Simulation summary

formula	system	functional	remark	ΔBE(N 1s) relative to N bonded to 2 C and 1 Hf in Hf(NEtMe)4(g) [eV]
low-cristobalite SiO₂ (101) facet terminated by single silanols at 4.9/nm²	N atom (in C6H18HfN3; bonded to 2 C and Hf; one of 2 alike) of the adsorbed product of the step O-Hf(NEtMe)3* + NH3 → O-Hf(NH2)(NEtMe)2* + HNEtMe (earlier: Hf(NEtMe)4 binds at O-H and loses NEtMe as HNEtMe), 0.61 nm⁻² coverage	HSE06 ΔSCF on r2SCAN+rVV10 geometries	not checked against measurements; the product may have lower forms	0.06